First-principles data

Within r²SCAN+rVV10, orthorhombic Cl3 I1 Nb1 (No. 71) is found to have a mean electron mass of 3.20 electron masses.
Within r²SCAN+rVV10, monoclinic La1 Sb4 Sc1 Y2 (No. 10) is found to have a resistivity times mean free path along worst axis of 98.1 ×10⁻¹⁶ Ω m².
Within r²SCAN, tetragonal As1 Cu2 La2 O2 S1 (No. 99) is found to have a colour CIELAB (L*) of 53, a colour CIELAB (a*) of -5, a colour CIELAB (b*) of -3 and a colour CIELAB (C*) of 6.
Within r²SCAN, orthorhombic Ag5 Al2 La1 (No. 71) is found to have a volume of 20 Å³ per atom.